Task: estimate the PBEsol ΔSCF on r2SCAN+rVV10 geometries result for a surface Ru atom (bonded to 9 Ru, and to Cl of the adsorbate; level with the adsorbate-free surface's top heavy atom; one of 4 alike) beside intact adsorbed WCl5 on pristine ruthenium (0001) substrate (adsorbate coverage of 0.99 per nm²) (remark: its lab check passed, but had no case like this; at best metastable, as a reacted form is lower).
Answer: Fermi-referenced Ru 3d5/2 XPS binding energy calibrated to a single measured peak 279.68 eV and Ru 3d5/2 relative binding energy (substrate line set to zero) -0.31 eV